Calculated properties

formula & system & theory & remark & result \\
\hline
SiHCl3 adsorbed on Si-terminated CoSi2(111) precovered with 2.7 Me-amd per nm² & 1.49 nm² cell, Me-amd: N,N'-dimethylacetamidinate & r2SCAN+rVV10//rev-vdW-DF2 & the same calculation in rev-vdW-DF2 missed its lab check on clean surfaces; the layer has a lower arrangement that the search missed; the clean surface's cell may differ in width & ΔΔE_ads vs. clean surface (positive = weaker binding) -0.04 eV \\
amorphous In-Ga-Zn oxide (In:Ga:Zn = 2:2:1) & O atom (neighbours Ga at 1.84 Å (which has 4 O), Ga at 1.86 Å (4 O), In at 2.27 Å (5 O)), defect-free, quenched sample 6, 1 eV broadening, energy scale calibrated to ZnO's measured peak & r2SCAN with half a core hole & such values missed their lab check; a learned potential made the glass & O K-edge XANES onset energy at σ = 0.25 Mb 532.37 eV; center of mass of the O K-edge XAS spectrum between 528 and 548 eV 539.07 eV; O K-edge XAS peak position (1st of 4 peaks) 534.0 eV; O K-edge absorption peak energy (2nd of 4 peaks) 536.5 eV; O K-edge absorption peak energy (3rd of 4 peaks) 541.2 eV; X-ray absorption peak energy E$_p$ (O K edge, 4th of 4 peaks) 546.9 eV \\
amorphous gallium zinc oxide with an atomic Ga:Zn ratio of 5:1 & Ga atom (bonded to 4 O; 3.97 Å from the defect) (the higher in coupling of 2 such) at an O vacancy (charge 0; the missing O was bonded to 3 Ga and 1 Zn; nearest metals Ga at 1.6 Å, Ga at 1.8 Å, Ga at 2.1 Å, Zn at 2.7 Å and Ga at 3.5 Å) & LAK on r2SCAN geometries & such values missed their lab check; a learned potential made the glass & ⁷¹Ga NMR quadrupolar coupling parameter C_Q 24.3 MHz \\
amorphous HfO$_2$ film on amorphous In$_3$GaZn$_2$O$_8$ & Ga atom (bonded to 4 O at 1.80 to 1.94 Å; 3.7 Å from the defect's centre; 1.1 Å into the amorphous In3GaZn2O8 from the interface) at an O vacancy with added 2 H (charge +4; 0.3 Å into the amorphous In3GaZn2O8 from the interface) in a stack & PBEsol ΔSCF on HSE06 geometries & atoms' shifts narrowly missed their lab check; one small model of the interface; includes a wider rearrangement of the stack; the passivant doesn't stay bonded at the defect & change in the same atom's Ga 2p binding energy on introducing the defect 0.75 eV; Ga 2p chemical shift due to initial-state effects, relative to the same atom in the defect-free system 0.80 eV; final-state contribution to the Ga 2p core-level shift relative to the same atom without the defect -0.05 eV \\
ZnO(0001) (wurtzite, hydroxylated, 5.6 bridging OH/nm²) & C atom (in C5H15N2Sn; bonded to 3 H and N; one of 4 alike) of the adsorbed product of the step O-H* + SnMe(NMe2)3 → O-SnMe(NMe2)2* + HNMe2, at a coverage of 0.92/nm² & PBEsol ΔSCF on r2SCAN+rVV10 geometries & not checked against measurements; the slab has an unscreened polarization field; the product may have lower forms & core-level C 1s binding-energy shift (relative to C bonded to 3 H and N in gaseous SnMe(NMe2)3) -1.97 eV \\
amorphous indium aluminum zinc oxide (In:Al:Zn = 3:1:2 in atomic ratio) with interstitial hydrogen & charge +1, H bonded to an O whose neighbours are Zn at 2.07 Å, Zn at 2.19 Å, In at 2.24 Å, next O at 1.95 Å from the H & DFT (r2SCAN) & a learned potential made the glass; this method's wavenumbers just missed their lab check & O-H stretching vibration wavenumber without anharmonic correction 3576 cm-1; O–H bond length 0.973 angstrom; H Bader charge 0.59 e \\
adsorbed Al(CH$_3$)$_2$ on IrAl(110) (mixed Al/Ir termination, PF$_3$ precoverage 2.9 nm⁻²) & A = 1.02 nm² & rev-vdW-DF2 & a bond is so stretched that an adsorbate may be little more than its pieces & net adsorbate charge (Bader partitioning of the electron density) 1.09 e; adsorption-induced work function change -0.43 eV; highest harmonic wavenumber of the adsorbate 3034 cm-1 \\
rhombohedral barium titanate & Y dopant on a Ba site ($\mathrm{Y_{Ba}}$) & DD-RSH-CAM & a further charge may be stable; this method missed its lab check & highest stable defect charge state 1 e; lowest stable net charge 0.00 e \\
Si$_4$O$_5$N$_2$/Si(001) & O atom (bonded to 2 Si at 1.64 to 1.65 Å with an angle of 153°; 2.5 Å from the defect's centre; 4.4 Å into the amorphous Si4O5N2 from the other interface) at a Si dangling bond (backed by two N and one O) with added OH (charge 0; 4.2 Å into the amorphous Si4O5N2 from the interface) in a stack & r2SCAN ΔSCF on HSE06 geometries & atoms' shifts narrowly missed their lab check; one small model of the interface & change in the same atom's O 1s binding energy on introducing the defect 0.21 eV \\
bare Mo(110) & C atom (bonded to 3 H and Zn, and to Mo of the surface) of intact adsorbed ZnMe2, coverage 0.89 per nm² & r2SCAN ΔSCF on r2SCAN+rVV10 geometries & its lab check passed, but had no case like this; at best metastable, as a reacted form is lower & C 1s binding energy (referenced to the Fermi level, calibrated to one measured line) 283.25 eV \\
gas-phase ligand-exchange TS for NbF$_5$ + BBr$_3$ → NbBrF$_4$ + BBr$_2$F & on the singlet surface & ωB97X-D3(BJ) & - & length of the breaking Nb–F bond 1.94 angstrom; MBO(Nb–F) for the breaking bond 0.67; length of the breaking B–Br bond 1.99 angstrom; MBO(B–Br) for the breaking bond 0.99; incipient Nb–Br bond distance 2.83 angstrom; Mayer bond order between the bond-forming Nb and Br atoms 0.47 \\
diffusion of the pair of substitutional Cu and a vacancy on Si sites in bulk tetragonal WSi2 & - & DFT (PBEsol) & the same calculation in r2SCAN missed its lab check & migration energy barrier 0.65 eV \\
gaseous GaMe2(OSiH3) & name: dimethyl(siloxo)gallium & binary-encounter-Bethe (BEB) theory on G0W0 levels//ωB97X-D3(BJ) & not checked against measurements & total EI cross section (12 eV) 0.369 Å²; total EI cross section (15 eV) 1.87 Å²; total EI cross section (20 eV) 5.46 Å²; total EI cross section (30 eV) 10.4 Å²; total EI cross section (50 eV) 14.4 Å²; total EI cross section (70 eV) 15.3 Å² \\
4-layer GaS slab stacked AbbA BccB AbbA BaaB from bottom to top & registry given bottom first, anions in caps & DFT (LDA) & not checked against measurements & van der Waals gap between the facing atomic planes of layers 1 and 2 from the bottom 3.013 angstrom; van der Waals gap between the facing atomic planes of layers 2 and 3 from the bottom 3.011 angstrom; van der Waals gap between the facing atomic planes of layers 3 and 4 from the bottom 3.058 angstrom \\
GaSb:Sc (F-43m, N_Sc = 5.5×10²⁰ cm⁻³, 3.12% of Ga sites) & periodic dopant array, charge state q = 0, cell fixed to the undoped r2SCAN+rVV10 lattice, no SOC & TASK on r2SCAN geometries & not checked against measurements & impurity potential seen by electrons 0.14 eV from E$_C$ at a crystal momentum transfer of 0.89 Å⁻¹ (rms matrix element × V$_{cell}$) 84 eV Å³ \\
wurtzite BeO with 33.3% Zn on the cation sublattice & fully relaxed, single Be$_{32}$Zn$_{16}$O$_{48}$ SQS & HSE06 on r2SCAN+rVV10 geometries & this method missed its lab check & theoretical E$_g$ (counting any defect levels) 5.28 eV \\